Simulation summary

| Compound | Symmetry | Case | Method | Result | expt. |
|---|---|---|---|---|---|
| TiSnSe4 | P2/m | Sb substituting for Sn, 1 in 4 | PBE+D3(BJ) | density of states within about 0.4 eV of the Fermi level 0.341 states/eV per atom | - |
| scandium yttrium oxide (Sc4Y2O9) | R3, no. 146 | - | HSE | theoretical widest gap near the Fermi level 5.353 eV; theoretical gap between filled and empty levels 5.353 eV | - |
| A15 Mo3Si | - | neutral missing Si atom, 32-atom cell, Si-rich | PET-OMAD-S (machine-learned potential) | formation energy 4.26 eV | - |
| cesium magnesium chloride (CsMgCl3) | P63/mmc, no. 194 | (10-10)-oriented surface, 18.7 Å film | GGA-PBEsol | ionization potential 6.22 eV | - |
| intermetallic Fe3Ni2 | - | thin film exposing the (0001) face, about 8 Å thick ({111} on the underlying cubic axes) | GGA-PBE | density of states within about 0.2 eV of the Fermi level 1.358 states/eV per atom; spin polarisation near the Fermi level -68.89 %; largest spin moment on one atom 3.058 μB | - |
| TiGeSi(001) surface | P2/c, no. 13 | 12.1 Å film | LDA | work function 4.78 eV | - |
| B2 IrAl | Pm-3m, no. 221 | Ge dopant on an Al site, 1 in 16 | GGA-PBEsol | substitution energy 2.48 eV | - |
| intermetallic RuFe | - | thin film exposing the (110) face, about 8 Å thick, with Ni for the outermost Ru | GGA-PBE | spin polarisation near the Fermi level -20.61 %; largest spin moment on one atom 3.069 μB | - |
| hafnium telluride (HfTe2) | P-3m1, no. 164 | two-dimensional (2D) nanosheet, 1 layer | LDA | work function 5.01 eV | - |
| ordered InP0.5Sb0.5 | P3m1, no. 156 | Si dopant on a Sb site, under +0.5% of biaxial strain in the (0001) plane, 1 in 9 | LDA | lattice constant a 4.351 Å; lattice constant c 7.111 Å; mean distance from the doped site to its 4 nearest neighbours 2.547 Å; change in volume per atom -0.389 % | - |
| Na8Tl2Cl7FBr2 | Pm | - | HSE06@PBE | theoretical band gap 4.17 eV | - |
| cesium chloride (CsCl) | Pm-3m, no. 221 | (110)-oriented surface, 11.2 Å film | LDA | theoretical smallest direct gap 4.537 eV | bulk CsCl (Pm-3m): band gap = 8.3 eV |
| In3GaTe2Se2 | C2, no. 5 | - | GGA-PBEsol | volume 27.7 Å³ per atom | - |
| HfZrSSe2Te | - | two-dimensional (2D) nanosheet | GGA-PBEsol | work function 4.99 eV | - |
| Nb2Cr2CN(110) surface | P4mm, no. 99 | 6.4 Å film | r²SCAN | work function 3.99 eV | - |
| yttrium scandium aluminum nitride (Y2ScAl3N6) | C2/m, no. 12 | - | PET-MAD-S 1.6 (machine-learned potential) | shear modulus (Hill average) 114.7 GPa; Young's modulus (Hill average) 286.7 GPa; highest zone-centre vibration of the computed cell 701.8 cm⁻¹ | - |